Simulation summary

* bare Ru(0001), HfCl4 adsorbed on a full inhibitor layer of iodoethane (bound by EtI → C2H4* + I* + ½ H2; 2.5 per nm²), less one molecule per cell,, 1.57 nm² cell: r2SCAN+rVV10 shortest distance from the molecule's Cl to the surface's Ru 2.49 Å, shortest distance from the molecule's Hf to the surface's Ru 2.49 Å, height of the precursor's Hf above the undisturbed layer's top heavy atom 0.1 Å, net Bader charge of the adsorbed molecule -0.49 e